First-principles data

tetragonal SrCa2Pd2 (space group P4/mbm), (100) face, 15.8 Å thick / r²SCAN+SOC / density of states within about 0.2 eV of the Fermi level: 0.326 states/eV per atom
tetragonal SmPtSi (space group I41md) / DFT (PBEsol) / volume: 20.7 Å³ per atom
BaSr3Pt4In8 (space group Cm) / r2SCAN meta-GGA / density of states within about 0.4 eV of the Fermi level: 0.390 states/eV per atom
triclinic AuSiAs (space group P1), P(Si) center (site 2 of 2), 1/12 substitution / r2SCAN meta-GGA / substitution energy: 0.28 eV